SevenNet-0 (machine-learned potential) predicts that TiPdGe (titanium palladium germanide) (P-62m) ((0001) in-plane biaxial strain of +2.4%) has an energy relative to the unstrained cell of 4.584 meV/atom and a mean in-plane stress, positive in tension of 1.797 GPa.
DFT-LDA predicts that zinc-blende cadmium telluride (+2% biaxial strain in (110), no Poisson relaxation) has an energy relative to the unstrained cell of 8.209 meV/atom and a mean in-plane stress, positive in tension of 1.873 GPa.
DFT (r2SCAN) predicts that AgCNS (Pnnm) ((001) in-plane biaxial strain of +0.75%) has an energy relative to the unstrained cell of 0.218 meV/atom and a mean in-plane stress, positive in tension of 0.232 GPa.
BEEF-vdW predicts that ZrS2Br2 (C2/m) (+2% biaxial strain in the (001) plane) has an energy relative to the unstrained cell of 4.818 meV/atom and a mean in-plane stress, positive in tension of 1.367 GPa.
DFT (PBEsol) predicts that CuPbAsO4 (P-1) ((001) in-plane biaxial strain of -1.5%) has an energy relative to the unstrained cell of 2.030 meV/atom and a mean in-plane stress, positive in tension of -1.497 GPa.
PET-OMAD-S+D3(BJ) (machine-learned potential) predicts that MgCu2In2S5 (magnesium copper indium sulfide) (Cm) ((010) in-plane biaxial strain of +4.5%) has an energy relative to the unstrained cell of 29.33 meV/atom and a mean in-plane stress, positive in tension of 5.036 GPa.
r2SCAN+D4 gives NaAg4Cl5 (sodium silver chloride) (I4/mmm) (uniaxial strain ∥ [001]: +0.75%) an energy relative to the unstrained cell of 0.183 meV/atom and a uniaxial stress, positive in tension of 0.365 GPa.
r2SCAN-L gives Mg2HfTiO6 (magnesium hafnium titanium oxide) (R3) (uniaxial strain ∥ [0001]: +0.75%) an energy relative to the unstrained cell of 0.365 meV/atom and a uniaxial stress, positive in tension of 1.828 GPa.
HSEsol predicts that WC-type niobium nitride (P-6m2) (uniaxial strain ∥ [11-20]: -3%) has an energy relative to the unstrained cell of 18.87 meV/atom and a uniaxial stress, positive in tension of -19.90 GPa.
PET-OMAD-S+D3(BJ) (machine-learned potential) gives Sn3S5Se (P31m) ((0001) in-plane biaxial strain of +0.75%) an energy relative to the unstrained cell of 1.002 meV/atom and a mean in-plane stress, positive in tension of 0.981 GPa.
DFT-LDA gives Ca2SnGeSe4 (P2/m) (-0.75% biaxial strain in the (001) plane) an energy relative to the unstrained cell of 0.738 meV/atom and a mean in-plane stress, positive in tension of -0.656 GPa.
DFT-LDA predicts that 2H-tungsten disulfide (P63/mmc) (uniaxial strain ∥ [11-20]: +2.25%) has an energy relative to the unstrained cell of 6.167 meV/atom and a uniaxial stress, positive in tension of 5.150 GPa.
PET-OMAD-S+D3(BJ) (machine-learned potential) gives HgMgSe2 (Pmc21) (+3.6% biaxial strain in the (001) plane) an energy relative to the unstrained cell of 15.40 meV/atom and a mean in-plane stress, positive in tension of 2.572 GPa.
BEEF-vdW gives GaAl3Sb3As (Pmm2) ((100) in-plane biaxial strain of +1.5%) an energy relative to the unstrained cell of 4.282 meV/atom and a mean in-plane stress, positive in tension of 1.581 GPa.
DFT (r2SCAN) predicts that monoclinic silver carbonate (strained +1.5% in shear between [001] and [010]) has an energy relative to the unstrained cell of 0.221 meV/atom and a shear stress of 0.380 GPa.
MS-B86bl gives TiSi3C4 (P3m1) (uniaxial strain ∥ [0001]: +0.8%) an energy relative to the unstrained cell of 0.919 meV/atom and a uniaxial stress, positive in tension of 3.400 GPa.